compound & system & theory & r(Y–O_lig) [Å] & min. Y–water bond length [Å] & greatest yttrium–oxygen bond length to an aqua ligand [Å] \\
\hline
[Y(H₃SiO₄)₂(H₂O)₆]⁺ cation in water & dodecahedral, singlet, ligand bound by 2 O, protonated at O ×6; ligand, in any protonation state: silicate & B3LYP-D4/C-PCM with no outer waters & 2.213 & 2.441 & 2.530 \\